Simulation summary

r²SCAN run on MgLa2SiO6 (R-3), -2.4% biaxial strain in the (0001) plane finished: energy relative to the unstrained cell = 16.62 meV/atom, mean in-plane stress, positive in tension = -10.12 GPa
PET-MAD-S 1.6 (machine-learned potential) run on ZnSnP14 (Pnma), +1.5% uniaxial strain along [010] finished: energy relative to the unstrained cell = 2.058 meV/atom, uniaxial stress, positive in tension = 2.125 GPa
MACE-MPA-0 (machine-learned potential) run on CrNi6Sb (P4/mmm), +1.6% uniaxial strain along [110] finished: energy relative to the unstrained cell = 1.866 meV/atom, uniaxial stress, positive in tension = 2.999 GPa
r²SCAN run on HfSnO4 (Pmn21), +2% uniaxial strain along [001] finished: energy relative to the unstrained cell = 1.992 meV/atom, uniaxial stress, positive in tension = 2.765 GPa
EAM (force field) run on Cu2Al5 (R-3m), +1.6% biaxial strain in the (0001) plane, other dimensions held finished: energy relative to the unstrained cell = 5.459 meV/atom, mean in-plane stress, positive in tension = 3.468 GPa
MACE-MPA-0 (machine-learned potential) run on CoB (I41/amd), +1% biaxial strain in the (001) plane finished: energy relative to the unstrained cell = 2.083 meV/atom, mean in-plane stress, positive in tension = 4.215 GPa
r²SCAN run on Ti2CoNiSi2 (R3m), +3% biaxial strain in the (0001) plane finished: energy relative to the unstrained cell = 16.72 meV/atom, mean in-plane stress, positive in tension = 5.919 GPa
MACE-MPA-0 (machine-learned potential) run on Zr3TiCo4Ge4 (Pm), +2.4% uniaxial strain along [100], other dimensions held finished: energy relative to the unstrained cell = 6.602 meV/atom, uniaxial stress, positive in tension = 5.655 GPa
PBEsol run on Sr3Al3Si2SbO14 (P321), -1.5% biaxial strain in the (0001) plane finished: energy relative to the unstrained cell = 3.508 meV/atom, mean in-plane stress, positive in tension = -2.749 GPa
r²SCAN run on Cd4HgSe2Te3 (R3m), +1.2% uniaxial strain along [11-20] finished: energy relative to the unstrained cell = 0.525 meV/atom, uniaxial stress, positive in tension = 0.482 GPa
r²SCAN run on orthorhombic BeSiN2 (Pna21), -2.4% uniaxial strain along [010], other dimensions held finished: energy relative to the unstrained cell = 7.909 meV/atom, uniaxial stress, positive in tension = -12.47 GPa
MACE-MPA-0 (machine-learned potential) run on Co7Sn (Fm-3m), +2.4% uniaxial strain along [110], other dimensions held finished: energy relative to the unstrained cell = 6.170 meV/atom, uniaxial stress, positive in tension = 6.593 GPa